First-principles data

A two-dimensional crystal of Ga2Te2ClI [No. 10] (1 layer) was studied in PBE+D3(BJ), where its hole mass (harmonic mean over directions) equals 0.384 m_e. Within PBE+D3(BJ), ordered Hf0.5Zr0.5Cl4 [No. 3] (remark: doubtful) is found to have a hole mass (harmonic mean over directions) of 2.041 m_e.